[DFT (r2SCAN)] YFeCoB2(103) [#119], terminated by Fe over YB2 and, on the other side, terminated by Co over YB2: avg. surface energy γs = 2.25 J m⁻², mean tensile surface stress τ (in-plane average) = 2.0 N/m
[r²SCAN+rVV10 with HSE06 band edges] CdZn3Se4 [Amm2], N on Se's site, site 2b at 0.5 0 0.86 (remark: further charges may be stable): no. of unpaired electrons for defect charge 0 = 1, no. of unpaired electrons for defect charge -1 = 0.00